Crystal & System & Method & Remark & Result \\
\hline
pristine RuAl (110) facet & surface Al atom (bonded to 6 Ru and 4 Al, and to Ru of the adsorbate; level with the adsorbate-free surface's top heavy atom; one of 2 alike) beside reacted Ru(EtCp)2 (split into C14H17Ru (on Al and Ru) and H (on Ru)), surface coverage 1.00 nm⁻² & r²SCAN+rVV10 & other products may be lower & Al-Ru bond length (min) 2.54 Å; distance from Al to its farthest bonded Ru neighbor 2.65 Å; Al-Al bond length (min) 2.91 Å; d_max(Al–Al) 2.99 Å; Al–Ru bond length to the adsorbate 2.64 Å \\
aqueous cleavage of the Si-O bond of Si(OH)3-OH by HF with acetic acid & microsolvated by 3 additional H2O, c(preassociated etchant) = 1 mol/L, associative path & PBE0-D3(BJ)/SMD//B3LYP-D4 & this method missed its lab check & G(reactant complex) − G(separated reactants) at 25 °C 14.6 kJ/mol; G(TS1) − G(separated reactants) for Si–F formation at 25 °C 47.4 kJ/mol; free-energy difference at 25 °C (first intermediate, an adduct, minus separated reactants) 30.9 kJ/mol; free energy of intermediate 2 (an adduct) with respect to the isolated reactants at 25 °C 17.0 kJ/mol; Int3 adduct free energy vs. free reactants (25 °C) 16.7 kJ/mol; G_rel of the 3rd TS (Si-O bond-breaking step, T = 25 °C, zero at isolated reactants) 26.8 kJ/mol \\
the gas-phase reaction Sb(OMe)3 + NH3 → Sb(NH2)(OMe)2 + MeOH & - & CCSD(T)//PBE0-D3(BJ) & not checked against measurements; the barrier from the reactants' complex may be much higher & enthalpy of activation at 298 K (one step, relative to separated reactants) 54.6 kJ/mol \\
monoclinic HfO₂ & S incorporated on the O sublattice next to a N interstitial (S_O–Nᵢ), charge -3, on the O site with 3 Hf at 2.04 to 2.14 Å, atom: Hf with 5 O at 2.04 to 2.46 Å, 1 N at 2.06 Å and 1 S at 2.51 Å, 2.1 Å from the defect & r²SCAN & - & ground-state Bader charge of Hf 2.48 e; shift in the QTAIM atomic charge of Hf from its value in the defect-free crystal -0.17 e \\
ZrO₂, tetragonal, S.G. P42/nmc, cation sites 6.25% Ba and 6.25% Mo & σ = 0, single SQS configuration, Zr₂₈Ba₂Mo₂O₆₄ & r²SCAN+rVV10 & the tetragonal cell is distorted, and is tetragonal only on average & effective coordination number of Ba 7.9; average bond length lav of Ba 2.555 Å; effective coordination number of Zr 6.5; average bond length lav of Zr 2.147 Å; effective coordination number of Mo 4.1; average bond length lav of Mo 1.807 Å \\
free pair of neutral antimony and xenon atoms & zero of energy at infinitely separated atoms, lowest electronic state obtained & scalar-relativistic PBE0 & not checked against measurements & potential energy of interaction with the atoms 2.4 Å apart 2.677 eV; potential energy of interaction with the atoms 2.6 Å apart 1.728 eV; potential energy of interaction with the atoms 2.8 Å apart 1.285 eV; potential energy of interaction with the atoms 3 Å apart 0.716 eV; potential energy of interaction with the atoms 3.25 Å apart 0.335 eV; potential energy of interaction with the atoms 3.5 Å apart 0.149 eV \\
paired Sc_Al and O_N substituents at the 180° DW on (213̄0) in wz-AlN & kinked IDB*, kink spacing 2½ cells, migrating by kink motion, charge state +1, defect at fractional coordinates (0.333, 0.667, 0) and (0.333, 0.667, -0.5) of the nonpolar parent cell, one defect per 82 Å² of wall & r²SCAN+rVV10 & not checked against measurements; uncorrected for its images' field, which can attract the wall & domain-wall binding energy of the defect (positive = bound) 0.086 eV; absolute energy difference between the two domains 0.297 eV \\
BHI⁻ formation by electron attachment to gas-phase BHI₂ with loss of a neutral iodine atom & - & CCSD(T)//ωB97X-D3(BJ) & not checked against measurements & thermochemical threshold Eth(0 K) 2.24 eV \\